Computed values

r2SCAN+U run on Ba2FeGe2O7 in P-421m finished: shear modulus = 32.5 GPa, Young's modulus = 86.0 GPa, Poisson ratio = 0.32, density = 4.90 g/cm³, hydrostatic bulk modulus = 80.0 GPa, universal anisotropy index = 0.06
DFT (r2SCAN) run on Sr4Ag2Zn in R-3m finished: field gradient Vzz (Ag) = -0.35 ×10²¹ V/m², field gradient's asymmetry (Ag) = 0.00, field gradient Vzz (Zn) = 0.92 ×10²¹ V/m², field gradient's asymmetry (Zn) = 0.00, quadrupole coupling size (Zn) = 2.70 MHz, highest NQR line (Zn) = 0.810 MHz
r2SCAN+U run on K2MnF5·H2O in P21/m finished: quadrupole coupling size (O) = 8.38 MHz, highest NQR line (O) = 2.25 MHz, field gradient Vzz (H) = 3.68 ×10²¹ V/m², field gradient's asymmetry (H) = 0.11, quadrupole coupling size (H) = 0.254 MHz, highest NQR line (H) = 0.197 MHz
DFT (r2SCAN) run on TiCuGa in P-6m2, No. 187 finished: reflectance (450 nm) = 45 %, reflectance (550 nm) = 47 %, reflectance (633 nm) = 50 %, reflectance (650 nm) = 51 %
r2SCAN+U+rVV10 run on K2Mn3I8 in C2/m finished: net magnetic moment = 0.00 μB per atom
DFT (r2SCAN) run on CaY3Au4 in R-3m finished: states at the Fermi level = 0.53 per eV per atom
DFT (r2SCAN) run on Pd6Ag5As in Immm, No. 71 finished: electrons per atom (filled shells, Pd 4d) = 9.4, band centre from the Fermi level (filled shells, Pd 4d) = -2.55 eV, electrons per atom (filled shells, Ag 4d) = 9.8, band centre from the Fermi level (filled shells, Ag 4d) = -4.34 eV, electrons per atom (filled shells, As 4s) = 1.6, band centre from the Fermi level (filled shells, As 4s) = -12.10 eV
r2SCAN+U run on KCoAsO4 in R-3, No. 148 finished: volume = 15.1 Å³ per atom